We ran WC on rubidium aluminate [No. 227] (with the lattice vectors of CsAlO$_{2}$) and found that its calculated band gap is 3.24 eV.

When K$_{2}$TaNbO$_{6}$ [No. 160] ((0001) biaxial strain, ε = +0.75%) is calculated with PBE0@PBE, the calculated band gap is 4.83 eV. Experimentally, unstrained KTa0.5Nb0.5O3 (alloy) has a band gap of 3.6 eV.